Simulation summary

TiNiSi2 in P4/nmm, (100) surface, 10.7 Å film; vdW-DF3-opt1; E_vac − E_F: 4.63 eV
In6NP3As2 in Pm, #6; HISS; calculated largest energy gap near the Fermi level: 0.226 eV; calculated energy separation between the highest filled and lowest empty states: 0.226 eV
Mg2AuZn3 in R-3m, #166, Pb_Mg, 25% Pb-doped; HSE06 hybrid DFT; electronic DOS in a window of about ±0.4 eV centered on the Fermi energy: 0.265 states/eV per atom
ferroelectric LiNbO3 in R3c, #161, Si_Li, 25% Si-doped; DFT (PBEsol); net spin magnetic moment per cell: 2.997 μB; largest single-site spin moment (m_max): 0.619 μB
Na2TaVSe4 in P-6m2, #187, Te_Se (3-fold site), 1-in-16 replacement; r2SCAN meta-GGA (remark: doubtful: the moment doesn't fit the electron count, so bands are partly filled on this k-mesh); net spin magnetic moment per cell: 2.473 μB; largest single-site spin moment (m_max): 2.110 μB
RbAgAu2Se2 in C2/m, #12; DFT (PBEsol); bulk modulus B_0: 15 GPa
Ba7Sb4O in C2/m, #12, neutral Vac_Sb (7-fold site), 36-atom supercell; r2SCAN+rVV10; calculated largest energy gap near the Fermi level: 0.610 eV; calculated energy separation between the highest filled and lowest empty states: 0.049 eV
Ti5Co3 in P6_3/mcm, #193; DFT (PBEsol); electronic DOS in a window of about ±0.4 eV centered on the Fermi energy: 1.132 states/eV per atom
FePt2Ga in I4/mmm, neutral Ga-on-Fe antisite, 32-atom cell, from the pure elements; r2SCAN meta-GGA (remark: doubtful: it includes the strain energy of another functional's geometry); formation energy E_f: -0.15 eV
LaPtSbO6 in P312, #149, neutral Vac_Sb, relative to the pure elements, supercell of 54 atoms; DFT (PBEsol) (remark: doubtful); formation energy E_f: 9.80 eV
CdSnWO6 in P42nm; r2SCAN+rVV10; mean atomic volume: 12.3 Å³/atom
RuAl8 in I4/mmm, #139; DFT (PBEsol) (remark: without LO-TO splitting); highest-frequency Γ mode without LO–TO splitting: 352 cm⁻¹
tetragonal GeO2, Au_Ge, 1-in-16 replacement; LAK; net spin magnetic moment per cell: 1 μB; largest single-site spin moment (m_max): 0.469 μB
TaNbCu3Al3 in P4mm, #99, neutral Vac_Cu (next to 4 Al, 4 Cu and 4 Nb), 32-atom supercell; r2SCAN meta-GGA; electronic DOS in a window of about ±0.4 eV centered on the Fermi energy: 0.508 states/eV per atom
Sn3Ge3Si2 in Pmm2, As substituting for Si (next to 2 Ge and 2 Sn), 1 in 8; vdW-DF-cx (remark: doubtful); substitution energy E_sub: -0.02 eV
YNb2B6, (10-10)-cut slab, t_film ≈ 14 Å, surface ∥ parent {11-20}_hex, Cr replacing the outermost Nb; DFT (PBEsol); net magnetization: 0.11 μB per atom
Mo2SeTe3, neutral Vac_Te (site 1 of 3) in a sheet, relative to the pure elements, supercell of 36 atoms; PET-OMAD-S (machine-learned potential); formation energy E_f: 2.21 eV
Co2Pt2Ni3 in C2/m, #12, (1 0 0) slab, t_film = 8.0 Å; HSE06 hybrid DFT (remark: doubtful: it includes the strain energy of another functional's geometry); specific surface energy: 1.77 J/m2
Sr3PbTe4 in Pmmm, neutral Te interstitial, 32-atom cell; HSE06 hybrid DFT; calculated largest energy gap near the Fermi level: 1.976 eV; calculated energy separation between the highest filled and lowest empty states: 1.976 eV
ZnMnAsO in P4/nmm, #129, neutral As_Mn, relative to the pure elements, supercell of 32 atoms; HSE06 hybrid DFT (remark: doubtful: it includes the strain energy of another functional's geometry); formation energy E_f: 2.80 eV
Cd2HgSe3 in R3, Ga substituting for Cd (site 2 of 2), 1 in 8; DFT (PBEsol) (remark: doubtful); substitution energy E_sub: 0.52 eV
TaMo in P4/nmm, (100) surface, 6.4 Å film; SevenNet-l3i5 (machine-learned potential); specific surface energy: 2.62 J/m2
Ba3IrO6, (010)-cut slab, thickness ≈ 12 Å, indices referred to the ordered cell, Se substituted for the outermost O; DFT (PBEsol); calculated band gap: 0.00 eV
RuPS in P21/c, (100) surface, 10.7 Å film; DFT (PBEsol); specific surface energy: 1.40 J/m2
Ba4PI5 in C2/m, #12, (0 1 0) slab, t_film = 9.7 Å; HSE06 hybrid DFT; calculated band gap: 2.43 eV
TiPdSi in Pnma, #62, (0 1 0) slab, t_film = 5.6 Å; PET-OMAD-S+D3(BJ) (machine-learned potential); specific surface energy: 3.19 J/m2
InAl3P3As in P1, #1, Sn_Al (site 2 of 3), 1-in-12 replacement; BEEF-vdW (remark: doubtful: it includes the strain energy of another functional's geometry); substitution energy E_sub: 2.14 eV
TaRhNiZn in I-4m2, Nb substituting for Ta, 1 in 8; r2SCAN+SOC (remark: doubtful: the average over energy may be far from the value at the Fermi level itself, and can even change the other way); electronic DOS in a window of about ±0.4 eV centered on the Fermi energy: 0.542 states/eV per atom
SrO2 in Cmcm, #63, Sc_Sr, 1-in-16 replacement; HSE06 hybrid DFT; substitution energy E_sub: -1.27 eV
HfZrW2Ag2 in Imma, #74; DFT (PBEsol) (remark: doubtful: the reference from which the result counts may be unsound); ΔH_mix relative to HfWAg (P4/nmm) and ZrWAg (P4/nmm): -0.632 meV per atom
Pu2Pt2In in P4/mbm, #127; TM (remark: not the ground state; doubtful: it includes the strain energy of another functional's geometry); formation enthalpy: -0.80 eV per atom
Ti9NbZn2 in P4/mmm, #123; DFT (PBEsol); electronic DOS in a window of about ±0.4 eV centered on the Fermi energy: 1.307 states/eV per atom